{"compound": "chromium disilicide", "space_group": "I4/mmm", "method": "optB88-vdW", "min. optical phonon freq. at Γ (imag. as negative) [cm⁻¹]": 290.2}
{"compound": "palladium diselenide", "space_group": "P2_1/c", "system": "(001) biaxial strain, ε = -2%", "method": "DFT-LDA", "min. optical phonon freq. at Γ (imag. as negative) [cm⁻¹]": 51.40}
{"compound": "Al1 Mg2 Na1 S4", "space_group": "I-42m", "system": "(100) biaxial strain, ε = -2.4%", "method": "r²SCAN+D3(BJ)", "min. optical phonon freq. at Γ (imag. as negative) [cm⁻¹]": 113.0, "relative permittivity εr (electronic contribution, averaged over directions)": 3.802, "isotropically averaged refractive index n(λ → ∞)": 1.950}
{"compound": "bismuth oxysulfide", "space_group": "Pnnm", "system": "uniaxial [001] strain of +1%, laterally clamped", "method": "r²SCAN", "min. optical phonon freq. at Γ (imag. as negative) [cm⁻¹]": 13.45}
{"compound": "AgYSn2", "space_group": "P4/mmm", "system": "on the lattice of MgYSn2", "method": "HSE", "min. optical phonon freq. at Γ (imag. as negative) [cm⁻¹]": 58.53}
{"compound": "Cd2 In1 O8 Sc3", "space_group": "R-3m", "system": "(0001) biaxial strain, ε = -1.2%", "method": "GGA-PBEsol", "min. optical phonon freq. at Γ (imag. as negative) [cm⁻¹]": 100.1, "relative permittivity εr (electronic contribution, averaged over directions)": 4.645, "isotropically averaged refractive index n(λ → ∞)": 2.155, "extraordinary minus ordinary refractive index": 0.035}
{"compound": "ordered Hf0.75Zr0.25O2", "space_group": "P-4m2", "system": "(100) biaxial strain, ε = -2.25%", "method": "GGA-PBEsol", "min. optical phonon freq. at Γ (imag. as negative) [cm⁻¹]": 20.91}
{"compound": "Ba2 Ca1 O6 Ru1", "space_group": "I4/m", "method": "r²SCAN", "remark": "not the ground state; doubtful", "min. optical phonon freq. at Γ (imag. as negative) [cm⁻¹]": 12.42}
{"compound": "BaKAuF6", "space_group": "C2", "method": "HSE03", "min. optical phonon freq. at Γ (imag. as negative) [cm⁻¹]": -37.39}
{"compound": "PdAuPtSn2", "space_group": "P3m1", "system": "on the lattice of PdAuNiSn2", "method": "r²SCAN", "min. optical phonon freq. at Γ (imag. as negative) [cm⁻¹]": 54.55}
{"compound": "F6 Fe1 Li1", "space_group": "R-3", "method": "r²SCAN", "min. optical phonon freq. at Γ (imag. as negative) [cm⁻¹]": 110.3}
{"compound": "Rb3NbSeTe3", "space_group": "R3m", "system": "+2.4% biaxial strain in the (0001) plane", "method": "r²SCAN", "min. optical phonon freq. at Γ (imag. as negative) [cm⁻¹]": 31.04, "relative permittivity εr (electronic contribution, averaged over directions)": 4.307, "isotropically averaged refractive index n(λ → ∞)": 2.075}